With DFT (r2SCAN), we obtain for F6 In1 Li2 Tl1 in R-3, #148 an electron mass (in the ab plane) of 0.85 m_e and an electron mass (along c) of 0.94 m_e.
With DFT (r2SCAN), we obtain for Mo1 Rh2 Zn1 in P4/mmm, #123 a nearest neighbours (Rh–Zn) of 2.63 Å and a nearest neighbours (Mo–Rh) of 2.69 Å.
With hybrid DFT (HSE06), we obtain for F6 Rb1 Sn1 Tl1 in P-31c, #163 a calculated least direct gap of 5.29 eV, a calculated band gap with spin-orbit coupling of 5.01 eV and a calculated least direct gap with spin-orbit coupling of 5.12 eV.
With DFT (r2SCAN), we obtain for Al1 Fe1 Mn1 W1 in F-43m, #216 a bulk modulus of 266 GPa.
Calculations on Na3Sc3CrO8 in R-3m with r2SCAN+U yield a field gradient Vzz (Na) of -1.10 ×10²¹ V/m², a field gradient's asymmetry (Na) of 0.07, a quadrupole coupling size (Na) of 2.76 MHz, a highest NQR line (Na) of 1.38 MHz, a field gradient Vzz (Sc) of 3.95 ×10²¹ V/m² and a field gradient's asymmetry (Sc) of 0.01.
With DFT (r2SCAN), we obtain for O11 Sr3 Te4 in P-1, #2 an elastic constant (C44) of 19.3 GPa, an elastic constant (C55) of 22.3 GPa, an elastic constant (C66) of 27.0 GPa, an elastic constant (C14) of 2.7 GPa, an elastic constant (C15) of 7.7 GPa and an elastic constant (C16) of -8.4 GPa.
With DFT (r2SCAN), we obtain for Mo9NiSi6 in I-42m an interband ε2 (0.5 eV) of 78, an interband ε2 (0.75 eV) of 67, an interband ε2 (1 eV) of 62, an interband ε2 (1.25 eV) of 57, an interband ε2 (1.5 eV) of 44 and an interband ε2 (2 eV) of 26.
Calculations on K2TlAcO4 in P2/m with DFT (r2SCAN) yield a volume of 18 Å³/atom.
Calculations on Ce1 P1 S1 in Pnma, #62 with DFT (r2SCAN) yield a magnetisation of 0.17 T and a spin polarisation at Fermi level of 79 %.
Calculations on Ca5ZnO6 in C2/m with r2SCAN shifted to the HSE06 gap yield a refractive index at long wavelengths of 1.87, an electronic permittivity of 3.52, a refractive index at 589 nm of 1.91, a birefringence at long wavelengths of 0.002, a birefringence at 589 nm of 0.002 and a Abbe number of 38.
Calculations on Br3 Cs2 F1 Pb1 in Immm, #71 with r2SCAN+rVV10 yield a distance to the next valence band of 1.54 eV.
Calculations on Bi1 Pd1 Ti1 in I4/mmm, #139 with DFT (r2SCAN) yield a mean Bader basin volume (Ti) of 11.7 Å³, a mean Bader basin volume (Pd) of 21.4 Å³ and a mean Bader basin volume (Bi) of 27.7 Å³.
With DFT (r2SCAN), we obtain for In1 Pt4 Rh1 in C2/m, #12 a resistivity times mean free path along worst axis of 12.8 ×10⁻¹⁶ Ω m².
With DFT (r2SCAN), we obtain for Ba6 In2 O1 in P2_1/c, #14 a mean Bader basin volume (Ba) of 34.9 Å³, a mean Bader basin volume (In) of 63.6 Å³ and a mean Bader basin volume (O) of 16.7 Å³.
With DFT (r2SCAN), we obtain for Sc7 Zr1 in Pmm2, #25 a resistivity times mean free path along worst axis of 31.6 ×10⁻¹⁶ Ω m² and a spin polarisation of current of 36 %.
With r2SCAN+U, we obtain for Cr1 Li1 O4 P1 in P2_1/m, #11 an electron density of states mass of 7.8 m_e, an effective density of conduction states at 300 K of 5.4e+20 per cm³, a distance to the next conduction band of its spin of 0.00 eV, a hole mass of 10 m_e, a hole density of states mass of 13 m_e and an effective density of valence states at 300 K of 1.2e+21 per cm³.
With DFT (r2SCAN), we obtain for Co1 Fe3 in I4/mmm, #139 a site moments (Co) of 1.95 μB.
Calculations on Ge3 La8 S1 Te4 in R-3m, #166 with r2SCAN+rVV10 yield a nearest neighbours (La–Ge) of 3.05 Å, a nearest neighbours (La–S) of 3.07 Å and a nearest neighbours (La–Te) of 3.27 Å.
With DFT (r2SCAN), we obtain for Ni2 Sn2 Y1 in P4/nmm, #129 a resistivity times mean free path along worst axis of 16.5 ×10⁻¹⁶ Ω m².
Calculations on Cu3 In1 Te4 in P-4m2, #115 with r2SCAN+rVV10 yield a colour CIELAB (L*) of 54, a colour CIELAB (a*) of -6, a colour CIELAB (b*) of 2 and a colour CIELAB (C*) of 7.
With DFT (r2SCAN), we obtain for VPt7Ge2 in I4/mmm a nearest neighbours (Pt–Ge) of 2.53 Å, a nearest neighbours (Pt–Pt) of 2.77 Å and a nearest neighbours (V–Pt) of 2.77 Å.
With r2SCAN+U, we obtain for Co1 O6 Pd1 Y2 in P2_1/c, #14 a mean electron effective mass of 3.90 m_e.
Calculations on Ga1 Sb3 Ta2 in P-4m2, #115 with DFT (r2SCAN) yield a calculated band gap with spin-orbit coupling of 0.00 eV.
Calculations on RhPdBi6 in C2/m with r2SCAN+rVV10 yield a states at the Fermi level of 0.41 per eV per atom.